First-principles data

| Compound | Space group | System | Theory | Remark | Result |
|---|---|---|---|---|---|
| Cd5ZnSe6 | P3m1 | neutral Se vacancy (site 6 of 6), 36-atom cell, from the pure elements | DFT-PBEsol | - | energy of formation 2.86 eV |
| Co3FePd3 | Imm2, no. 44 | (010) surface plane, d_slab = 5.3 Å | DFT-PBEsol | - | electronic DOS in a window of about ±0.2 eV centered on the Fermi energy 1.319 states/eV per atom; spin polarization around the Fermi energy -70.51 %; largest on-site spin moment 3.007 μ_B |
| YCu2Ga2 | P4/nmm | neutral Ga-on-Cu antisite (4-fold site), 30-atom cell, from the pure elements | DFT-HSE06 | doubtful: it includes the strain energy of another functional's geometry | energy of formation -0.56 eV |
| AsRhZr | F-43m, no. 216 | - | DFT-r2SCAN | - | CBM effective mass 0.37 mₑ |
| CdCuGaHgSe4 | C2, no. 5 | - | DFT-r2SCAN | - | atomic volume 25.4 Å3/atom |
| Hf2Ni2AlSb | I-42d | (100) surface, 10.5 Å film | DFT-r2SCAN | - | average nearest-neighbor distance 2.500 Å; slab thickness d between the centres of the outermost atoms 8.881 Å; minimum interatomic distance 2.446 Å |
| AgAuCa6 | I4/mmm, no. 139 | (100) surface plane, d_slab = 13.0 Å | DFT-r2SCAN | - | average nearest-neighbor distance 3.238 Å; slab thickness d between the centres of the outermost atoms 10.63 Å; minimum interatomic distance 2.951 Å |
| N5Nb2Ti2Zr | I4mm, no. 107 | (110) surface plane, d_slab = 6.5 Å | HSEsol | - | work function φ 2.77 eV |
| MnPt2Se6 | C2/m | - | DFT-r2SCAN | - | calculated energy band gap 0.00 eV |
| Al6AsNP4 | Pm, no. 6 | neutral vacancy on the P sublattice (site 1 of 4), 24-atom host supercell | DFT-r2SCAN | - | calculated HOMO-LUMO energy gap ΔEHL 0.000 eV |
| CaRh2GaGe | I4mm | neutral Ca vacancy, 25-atom cell, from the pure elements | r2SCAN+rVV10 | - | energy of formation 3.80 eV |
| Ir5MoV4 | P4/mmm, no. 123 | (110) surface plane, d_slab = 7.7 Å | DFT-HSE06 | - | calculated energy band gap 0.00 eV |
| Al2CaZn2 | P4/nmm, no. 129 | - | DFT-r2SCAN | doubtful | electronic DOS in a window of about ±0.2 eV centered on the Fermi energy 0.307 states/eV per atom |
| LiO6Sr3Ta | R-3c, no. 167 | neutral Li-on-Ta antisite, 44-atom host supercell | DD-RSH-CAM | - | calculated HOMO-LUMO energy gap ΔEHL 3.707 eV; total spin magnetic moment of the cell 4 μ_B; largest on-site spin moment 0.663 μ_B |
| BaCrCuTe3 | P21/m, no. 11 | - | DFT-PBEsol | - | lowest optical phonon frequency at Γ (imaginary shown as negative) 31.72 cm-1 |
| Al5Pd2Zr | - | (100) film, roughly 10 angstroms thick, using the ordered phase's crystallographic axes | WC | - | calculated energy band gap 0.00 eV |